La3RhSe2 (Immm), spin-orbit: if heavy by isotropic Eliashberg theory in r²SCAN → superconducting temperature by isotropic Eliashberg theory 0.8 K
Li4Sn (R-3m) by r2SCAN → resistivity at 300 K 40 μΩ cm
half-Heusler HfPtSn by r²SCAN+rVV10 → density 12.93 g/cm³, energy above competing phases -221 meV/atom, cohesive energy 6.51 eV/atom
Sr3RhN3 (P63/m) by r2SCAN → formation energy -0.6 eV/atom
LaMoO3 (Pnma) by r²SCAN+U → volume 13 Å³/atom
wolframite-type scandium orthotantalate (P2/c) by r2SCAN → lattice thermal conductivity along a at 300 K by the Boltzmann equation in r2SCAN 9.74 W/(m K), lattice thermal conductivity along b at 300 K by the Boltzmann equation in r2SCAN 6.75 W/(m K), lattice thermal conductivity along c at 300 K by the Boltzmann equation in r2SCAN 11.86 W/(m K), free path beyond which half of the heat is carried at 300 K by the Boltzmann equation in r2SCAN 41.7 nm, mean lattice thermal conductivity with one isotope of each element at 300 K by the Boltzmann equation in r2SCAN 9.46 W/(m K), share of the heat-carrying phonons' scattering that is by four-phonon collisions at 300 K by the Boltzmann equation in r2SCAN 3.0 %
GdMoO4F (P21/c) by r²SCAN+U → density 5.51 g/cm³, energy above competing phases -4 meV/atom
gold trisulfide(1 1 0) surface (C2) by r²SCAN+rVV10 (remark: perhaps lowered by a distortion) → surface energy 0.2 J/m2